DFT results

Calculations on ZrTe2 in R-3m (4.5 GPa) with HSE06+D3(BJ) yield a density of states within about 0.2 eV of the Fermi level of 0.247 states/eV per atom and a mean Fermi velocity of 7.428 10⁵ m/s.
With LAK, we obtain for ScRhGa in P-6m2 a density of states within about 0.2 eV of the Fermi level of 0.539 states/eV per atom and a mean Fermi velocity of 4.976 10⁵ m/s.
Calculations on PtNiAl2 in I-4m2 with vdW-DF yield a density of states within about 0.2 eV of the Fermi level of 0.262 states/eV per atom and a mean Fermi velocity of 7.255 10⁵ m/s.
Calculations on In3Ga2N4As in R3m (+2.25% [0001] uniaxial strain) with r²SCAN+SOC yield a density of states within about 0.2 eV of the Fermi level of 0.052 states/eV per atom, an energy relative to the unstrained cell of 4.947 meV/atom and a uniaxial stress, positive in tension of 4.531 GPa.
Calculations on TaMoSi2P2 in P4mm with vdW-DF-cx yield a density of states within about 0.2 eV of the Fermi level of 0.349 states/eV per atom.
With HSEsol, we obtain for Sc2ZnAl in P4/mmm (under biaxial strain of +1% in the (110) plane) a density of states within about 0.2 eV of the Fermi level of 0.413 states/eV per atom, a mean Fermi velocity of 4.605 10⁵ m/s, an energy relative to the unstrained cell of 2.432 meV/atom and a mean in-plane stress, positive in tension of 1.984 GPa.
Calculations on Ta2WTi2 in I4mm with WC yield a density of states within about 0.2 eV of the Fermi level of 1.730 states/eV per atom.
Calculations on PtAu2Zn in P4/mmm with r2SCAN yield a density of states within about 0.2 eV of the Fermi level of 0.158 states/eV per atom, a mean Fermi velocity of 8.458 10⁵ m/s, a Drude plasma energy (mean over directions) of 5.023 eV, a Drude plasma energy (in the basal plane) of 5.556 eV, a Drude plasma energy (along c) of 3.732 eV and a resistivity times mean free path, ρλ (mean over directions) of 19.12 10⁻¹⁶ Ω m².
Calculations on ordered TiS0.5Se1.5 in Pm with r2SCAN yield a density of states within about 0.2 eV of the Fermi level of 0.192 states/eV per atom.
With MGGAC, we obtain for TaRhCo in P63/mmc (+3% biaxial strain in the (0001) plane, other dimensions held) a density of states within about 0.2 eV of the Fermi level of 1.020 states/eV per atom.
Calculations on Al4N3P in P3m1 with HSE06 yield a density of states within about 0.2 eV of the Fermi level of 0.030 states/eV per atom.
With LAK, we obtain for MoPt3Cu2 in P4/mmm a density of states within about 0.2 eV of the Fermi level of 0.546 states/eV per atom.
Calculations on ZrMo2SiC4 in P3m1 with r²SCAN-L yield a density of states within about 0.2 eV of the Fermi level of 0.340 states/eV per atom.
Calculations on La3ZnIn2 in P4/mmm (under biaxial strain of +2.25% in the (001) plane) with HSE06 yield a density of states within about 0.2 eV of the Fermi level of 0.628 states/eV per atom, an energy relative to the unstrained cell of 6.149 meV/atom and a mean in-plane stress, positive in tension of 1.361 GPa.
Calculations on Pb2HfNbO6 in R3m with LDA yield a density of states within about 0.2 eV of the Fermi level of 0.416 states/eV per atom.
With PBEsol, we obtain for Nb4B2SnO in P-6m2 a density of states within about 0.2 eV of the Fermi level of 0.448 states/eV per atom, a shear modulus (Hill average) of 83.45 GPa, a Young's modulus (Hill average) of 218.2 GPa, an elastic constant C11 of 306.3 GPa, an elastic constant C12 of 105.7 GPa and an elastic constant C13 of 142.6 GPa.
Calculations on HgCuSTe in R3m with AM05 yield a density of states within about 0.2 eV of the Fermi level of 0.613 states/eV per atom.
With r2SCAN, we obtain for LaAuInGe2 in I-4m2 (constrained to the LaAuAgGe2 lattice) a density of states within about 0.2 eV of the Fermi level of 0.441 states/eV per atom, a Drude plasma energy (mean over directions) of 5.457 eV, a Drude plasma energy (in the basal plane) of 4.284 eV, a Drude plasma energy (along c) of 7.255 eV, a resistivity times mean free path, ρλ (mean over directions) of 13.03 10⁻¹⁶ Ω m² and a resistivity times mean free path, ρλ (in the basal plane) of 21.91 10⁻¹⁶ Ω m².
Calculations on theta-Ni2Si in P63/mmc with PBEsol+SOC yield a density of states within about 0.2 eV of the Fermi level of 0.564 states/eV per atom.
With r2SCAN, we obtain for Hf5Cd in P4/mmm a density of states within about 0.2 eV of the Fermi level of 1.077 states/eV per atom.
Calculations on CaCo2As2 in P-3m1 with rev-vdW-DF2 yield a density of states within about 0.2 eV of the Fermi level of 0.818 states/eV per atom.
With LDA, we obtain for Sc2SbSe in R3m a density of states within about 0.2 eV of the Fermi level of 0.624 states/eV per atom and a mean Fermi velocity of 3.041 10⁵ m/s.
With HSE06, we obtain for HfNiSi2 in P4/nmm a density of states within about 0.2 eV of the Fermi level of 0.394 states/eV per atom, a shear modulus (Hill average) of 91.41 GPa, a Young's modulus (Hill average) of 226.9 GPa, an elastic constant C11 of 248.2 GPa, an elastic constant C12 of 93.66 GPa and an elastic constant C13 of 106.7 GPa.
With LDA, we obtain for SrCa2SiCl2 in Immm a density of states within about 0.2 eV of the Fermi level of 0.212 states/eV per atom.